DFT results

Q: What does harmonic transition-state theory on RPBE//rev-vdW-DF2 give for the conversion of adsorbed Rh(CH2CHCH2)2 and adsorbed oxygen into adsorbed Rh(CH2CHCH2)(CH2CHCH) and adsorbed OH on Rh(111)?
A: The log10 of the forward rate constant in s⁻¹ (200 °C, per site at unit coverages) is -1.7, the log10 of the forward rate constant in s⁻¹ (300 °C, per site at unit coverages) is 0.9, the log10 of the forward rate constant in s⁻¹ (400 °C, per site at unit coverages) is 2.7 and the log10 of the backward rate constant in s⁻¹ (300 °C, per site at unit coverages) is 0.5.

Q: What does harmonic transition-state theory on r²SCAN+rVV10//rev-vdW-DF2 give for the reaction Si(CH3)2(N(C(CH3)(NCH3))(CH3))* → Si(CH3)(N(C(CH3)(NCH3))(CH3))* + CH3* on Ir(111) (remark: the same calculation in rev-vdW-DF2 missed its lab check on barriers; only an estimate, as no saddle converged)?
A: The log10 of the forward rate constant in s⁻¹ (200 °C) is 8.6, the log10 of the forward rate constant in s⁻¹ (300 °C) is 9.3, the log10 of the forward rate constant in s⁻¹ (400 °C) is 9.7 and the log10 of the backward rate constant in s⁻¹ (300 °C, per site at unit coverages) is 3.3.

Q: What does harmonic transition-state theory on optB88-vdW//rev-vdW-DF2 give for the reaction Ru(dmbd)* + O* → Ru* + CH3C(CH2)C(CH3)CH2O* on Ru(10-15) (dmbd: 2,3-dimethylbutadiene) (remark: the same calculation in rev-vdW-DF2 missed its lab check on barriers; the saddle is only one stage's, and another may be higher; DFT didn't follow the whole path)?
A: The log10 of the forward rate constant in s⁻¹ (200 °C, per site at unit coverages) is -10.6, the log10 of the forward rate constant in s⁻¹ (300 °C, per site at unit coverages) is -6.4, the log10 of the forward rate constant in s⁻¹ (400 °C, per site at unit coverages) is -3.5 and the log10 of the backward rate constant in s⁻¹ (300 °C, per site at unit coverages) is 2.9.

Task: estimate the harmonic transition-state theory on rev-vdW-DF2 result for the reaction MoO2Br2* + SiI3* → MoO2Br* + SiBrI3* on Si-terminated Mo3Si(110) (remark: this method missed its lab check on barriers; a much lower path may exist; only an estimate, as no saddle converged).
Answer: log10 of the forward rate constant in s⁻¹ (200 °C, per site at unit coverages) -0.6, log10 of the forward rate constant in s⁻¹ (300 °C, per site at unit coverages) 1.7, log10 of the forward rate constant in s⁻¹ (400 °C, per site at unit coverages) 3.4 and log10 of the backward rate constant in s⁻¹ (300 °C, per site at unit coverages) 5.2

Q: What does harmonic transition-state theory on RPBE//rev-vdW-DF2 give for the Al(C2H5)3Cl* + NiCl* → Al(C2H5)2Cl* + Ni(C2H5)Cl* step on the (110) surface of NiAl with mixed Al/Ni termination (remark: only an estimate, as no saddle converged)?
A: The log10 of the forward rate constant in s⁻¹ (200 °C, per site at unit coverages) is 13.0, the log10 of the forward rate constant in s⁻¹ (300 °C, per site at unit coverages) is 13.1, the log10 of the forward rate constant in s⁻¹ (400 °C, per site at unit coverages) is 13.1 and the log10 of the backward rate constant in s⁻¹ (300 °C, per site at unit coverages) is 4.8.

Task: estimate the harmonic transition-state theory on rev-vdW-DF2 result for the step Si3H8* + F* → SiH3SiH2SiH2* + HF* on the Si-terminated (111) facet of the C54 phase of TiSi2 (remark: this method missed its lab check on barriers).
Answer: log10 of the forward rate constant in s⁻¹ (200 °C, per site at unit coverages) -2.5, log10 of the forward rate constant in s⁻¹ (300 °C, per site at unit coverages) 0.2, log10 of the forward rate constant in s⁻¹ (400 °C, per site at unit coverages) 2.0 and log10 of the backward rate constant in s⁻¹ (300 °C, per site at unit coverages) 6.3

Task: estimate the harmonic transition-state theory on optB88-vdW//rev-vdW-DF2 result for the reaction CH3C(CH2)CH3* → CH3C(CH2)CH2* + H* on Al-terminated RuAl(100) precovered with 1.9 tmm per nm² (1.07 nm² cell, tmm: trimethylenemethane) (remark: the same calculation in rev-vdW-DF2 missed its lab check on clean surfaces' barriers).
Answer: log10 of the forward rate constant in s⁻¹ (200 °C) 3.5, log10 of the forward rate constant in s⁻¹ (300 °C) 5.2, log10 of the forward rate constant in s⁻¹ (400 °C) 6.4 and log10 of the backward rate constant in s⁻¹ (300 °C, per site at unit coverages) 1.0

Task: estimate the harmonic transition-state theory on optB88-vdW//rev-vdW-DF2 result for the conversion of adsorbed HCOOH and adsorbed oxygen into adsorbed HCOO and adsorbed OH on Mo(110) (remark: the same calculation in rev-vdW-DF2 missed its lab check on barriers).
Answer: log10 of the forward rate constant in s⁻¹ (200 °C, per site at unit coverages) 10.4, log10 of the forward rate constant in s⁻¹ (300 °C, per site at unit coverages) 10.8, log10 of the forward rate constant in s⁻¹ (400 °C, per site at unit coverages) 11.1 and log10 of the backward rate constant in s⁻¹ (300 °C, per site at unit coverages) 10.7

Task: estimate the harmonic transition-state theory on rev-vdW-DF2 result for dissociation of adsorbed SiClI2 into adsorbed SiClI and an adsorbed I atom on Si-terminated PtSi(011) (axes b < a < c) (remark: this method missed its lab check on barriers; a bond is so stretched that an adsorbate may be little more than its pieces; further bonds break past the saddle).
Answer: log10 of the forward rate constant in s⁻¹ (200 °C) 12.1, log10 of the forward rate constant in s⁻¹ (300 °C) 12.2 and log10 of the forward rate constant in s⁻¹ (400 °C) 12.2

Q: What does harmonic transition-state theory on rev-vdW-DF2 give for the H-transfer step from adsorbed CCH2CH2CH(O)CHC to the W(110) surface, CCH2CH2CH(O)CHC* → CCHCH2CH(O)CHC* + H* (remark: this method missed its lab check on barriers)?
A: The log10 of the forward rate constant in s⁻¹ (200 °C) is 10.2, the log10 of the forward rate constant in s⁻¹ (300 °C) is 10.7, the log10 of the forward rate constant in s⁻¹ (400 °C) is 11.1 and the log10 of the backward rate constant in s⁻¹ (300 °C, per site at unit coverages) is 7.4.

Q: What does harmonic transition-state theory on rev-vdW-DF2 give for the reaction Co(tmeda)(C2H5)Cl* → Co(tmeda)Cl* + C2H5* on Al/Co-terminated CoAl(110) (tmeda: tetramethylethylenediamine) (remark: this method missed its lab check on barriers; the program warned about an electronic state; a lower path, on which other bonds change too, may exist; no saddle, as the path falls straight to the products)?
A: The log10 of the forward rate constant in s⁻¹ (200 °C) is 9.1, the log10 of the forward rate constant in s⁻¹ (300 °C) is 9.9 and the log10 of the forward rate constant in s⁻¹ (400 °C) is 10.4.

Q: What does harmonic transition-state theory on optB88-vdW//rev-vdW-DF2 give for the reaction CH2CHCC* → CHCHCC* + H* on Mo/N-terminated β-Mo2N(001) (remark: the same calculation in rev-vdW-DF2 missed its lab check on barriers; the program warned about an electronic state)?
A: The log10 of the forward rate constant in s⁻¹ (200 °C) is 7.7, the log10 of the forward rate constant in s⁻¹ (300 °C) is 8.7 and the log10 of the forward rate constant in s⁻¹ (400 °C) is 9.3.

Q: What does harmonic transition-state theory on rev-vdW-DF2 give for the reaction CH3C(O)CC(CH3)O* → CH3CCC(CH3)O* + O* on Al/Rh-terminated RhAl(110) (remark: this method missed its lab check on barriers)?
A: The log10 of the forward rate constant in s⁻¹ (200 °C) is 5.1, the log10 of the forward rate constant in s⁻¹ (300 °C) is 6.3, the log10 of the forward rate constant in s⁻¹ (400 °C) is 7.2 and the log10 of the backward rate constant in s⁻¹ (300 °C, per site at unit coverages) is 3.7.

Task: estimate the harmonic transition-state theory on RPBE//rev-vdW-DF2 result for the reaction TiF* + H* → Ti* + HF* on Al-terminated γ-TiAl(110) (remark: may include the slab's own magnetism; the saddle is only one stage's, and another may be higher; DFT didn't follow the whole path).
Answer: log10 of the forward rate constant in s⁻¹ (200 °C, per site at unit coverages) -12.6, log10 of the forward rate constant in s⁻¹ (300 °C, per site at unit coverages) -8.1 and log10 of the forward rate constant in s⁻¹ (400 °C, per site at unit coverages) -4.9

Q: What does harmonic transition-state theory on r²SCAN+rVV10//rev-vdW-DF2 give for the dissociation step CHOH(a) → CH(a) + OH(a) on the Si-terminated (10-11) slab of hexagonal MoSi2 (remark: the same calculation in rev-vdW-DF2 missed its lab check on barriers)?
A: The log10 of the forward rate constant in s⁻¹ (200 °C) is 9.1, the log10 of the forward rate constant in s⁻¹ (300 °C) is 9.7, the log10 of the forward rate constant in s⁻¹ (400 °C) is 10.2 and the log10 of the backward rate constant in s⁻¹ (300 °C, per site at unit coverages) is -5.7.

Q: What does harmonic transition-state theory on rev-vdW-DF2 give for the reaction Ni(acac)* → Ni(CH3C(O)CHC(CH2)O)* + H* on Ni/Si-terminated NiSi(111) (acac: acetylacetonate) (remark: this method missed its lab check on barriers; the barrier may be far too high, as the path may not begin at the reactant's lowest pose)?
A: The log10 of the forward rate constant in s⁻¹ (200 °C) is 1.3, the log10 of the forward rate constant in s⁻¹ (300 °C) is 3.3, the log10 of the forward rate constant in s⁻¹ (400 °C) is 4.7 and the log10 of the backward rate constant in s⁻¹ (300 °C, per site at unit coverages) is 2.2.